Simulation summary

At the DFT-HSE06 level, the Li-Ti pair (LiAl–TiAl) in wurtzite aluminum nitride in P6$_{3}$mc, no. 186 (q = -2, S = 1/2, approximate Cs symmetry) shows a net unpaired spin on all aluminum atoms combined of 0.05 electrons, a net unpaired spin on all lithium atoms combined of 0.00 electrons, a net unpaired spin on all nitrogen atoms combined of 0.07 electrons and a net unpaired spin on all titanium atoms combined of 0.88 electrons.